monoclinic Cd5 S2 Te4 Zn1 (Pm) by MS1 => calculated largest spacing between adjacent energy levels near the Fermi level 0.723 eV, calculated gap between the highest occupied and lowest unoccupied levels 0.723 eV
orthorhombic Au3 Pd7 Zn2 (Fmmm) by DFT-r2SCAN => unit-cell parameter a 5.669 Å, b lattice parameter 7.607 Å, c 17.04 Å
trigonal Cd7 Mg1 S1 Se7 (P3m1), neutral S_Se (site 6 of 7), 48-atom cell by mBEEF => calculated largest spacing between adjacent energy levels near the Fermi level 1.436 eV, calculated gap between the highest occupied and lowest unoccupied levels 1.436 eV
cubic Al1 Co1 Mo1 Ti1 (F-43m) by DFT-HSE06 (remark: doubtful) => formation energy from the elements -0.1 eV per atom
cubic Ag1 Ga1 Mg1 Pt1 (F-43m) by DFT-PBEsol => formation energy from the elements -0.5 eV per atom
delafossite PdCoO2 (R-3m), Pt_Pd, 25% Pt by DFT-HSE06 => density of states N(E) averaged over approximately EF ± 0.4 eV 0.077 states/eV per atom
monoclinic Pt3 S3 Se5 Zr1 (Pm), Cl_S (next to 2 Pt and 1 Zr), 1 in 6 by rVV10 => energy of substitution -0.2 eV
rock-salt TaC (Fm-3m) by r2SCAN+SOC => density of states N(E) averaged over approximately EF ± 0.4 eV 0.296 states/eV per atom
orthorhombic barium silicide, Mn_Si (site 2 of 3), 1 in 16 by DFT-r2SCAN => total spin magnetic moment of the cell 5 μ_B, maximum local spin moment 4.044 μ_B
orthorhombic Ca1 Cu1 Ge2 Si1 Sr1 (Fmmm), neutral Ge_i, 24-atom cell by DFT-r2SCAN => density of states N(E) averaged over approximately EF ± 0.4 eV 0.248 states/eV per atom
orthorhombic Be2 Mg1 S8 Zn5 (Amm2) by DFT-HSE06 => formation energy from the elements -1.1 eV per atom
orthorhombic C1 V3(010) slab (Pnma), 6.5 Å film by HISS => electron work function 4.0 eV
rhombohedral vanadium aluminium carbide (V2AlC) (R3m), (11-20) facet, 8.6 Å film by DFT-HSE06 => density of states N(E) averaged over approximately EF ± 0.2 eV 0.366 states/eV per atom
rhombohedral La1 Mg1 Pd2(11-20) slab (R-3m), 9.0 Å film by r2SCAN+rVV10 => density of states N(E) averaged over approximately EF ± 0.2 eV 0.564 states/eV per atom
Ag3O4 (P21/c), (010) surface, 13.8 Å film by vdW-DF-C09 => density of states N(E) averaged over approximately EF ± 0.2 eV 0.533 states/eV per atom
hexagonal Mo1 N3 Ta2 (P-6m2), neutral V_N (next to 6 Ta), 24-atom cell, from the pure elements by DFT-PBEsol => E_f 4.3 eV
In2Se (C2/m), Pb substituting for In (next to 4 In and 2 Se), 1 in 16 by DFT-HSE06 => energy of substitution 0.5 eV
Fe3Al2 (Fdd2) by DFT-HSE06 => magnetic moment per atom 1.5 μB per atom
hexagonal Se1 Te1 Zr1 (P63mc), two-dimensional crystal, 1 layer by DFT (LDA) => density of states N(E) averaged over approximately EF ± 0.2 eV 0.253 states/eV per atom
trigonal Al2 C1 N1 Ta4(11-20) slab (P-3m1), 4.5 Å film by r2SCAN+SOC (remark: doubtful: it includes the strain energy of another functional's geometry) => surface energy 2.6 J m⁻²
hexagonal Ca1 In1 Zn1(10-10) slab (P-62m), 12.6 Å film by DFT-r2SCAN => electron work function 3.1 eV
Sn3AsTe2 (I4/mmm) by DFT (LDA) => G_Hill 21.92 GPa, Hill-averaged Young's modulus 57.81 GPa, C11 88.52 GPa, C12 63.81 GPa, C13 19.52 GPa, C33 99.95 GPa
Pt2Ni3Al5 (P4/mmm), (110) surface, 4.2 Å film by HISS => density of states N(E) averaged over approximately EF ± 0.2 eV 0.472 states/eV per atom
rhombohedral Se5 Sr1 Y4 (R-3m), Lu_Y (site 2 of 2), 6.25% Lu by DFT-r2SCAN => density of states N(E) averaged over approximately EF ± 0.4 eV 0.402 states/eV per atom
monoclinic Co1 Se6 Ta2 (C2/m) by PBEsol+DMFT => maximum dynamically screened moment of a d shell in the paramagnetic state 0.959 μ_B, largest instantaneous d-shell magnetic moment 1.500 μ_B, m*/m_band 3.238
hexagonal tungstic oxide (P63/mcm), neutral V_W, 24-atom cell by PBEsol+SOC => total spin magnetic moment of the cell 3.939 μ_B, maximum local spin moment 0.796 μ_B, largest absolute orbital contribution to an atom's magnetic moment 0.007 μ_B
Nb4CoRh3 (Fmm2) by r2SCAN+rVV10 => density of states N(E) averaged over approximately EF ± 0.4 eV 0.956 states/eV per atom
rhombohedral Mo1 Pd4 (R-3m) by DFT-r2SCAN => unit-cell parameter a 2.762 Å, c 33.99 Å
monoclinic Fe1 Pd6 Zn5(100) slab (C2/m), 13.0 Å film by optB88-vdW => magnetic moment per atom 0.3 μB per atom
tetragonal Ga1 Ti3 Zn2(110) slab (P4/mmm), 5.9 Å film by DFT (LDA) (remark: doubtful: it includes the strain energy of another functional's geometry) => surface energy 2.2 J m⁻²
tetragonal C2 Si1 Ta2 V1 (I4mm), neutral v_Ta (5-fold site), 30-atom cell by DFT-r2SCAN => density of states N(E) averaged over approximately EF ± 0.4 eV 0.314 states/eV per atom
YMoO3 (Pnma), (100) surface, 8.8 Å film by HSE12s (remark: not the ground state) => maximum local spin moment 1.940 μ_B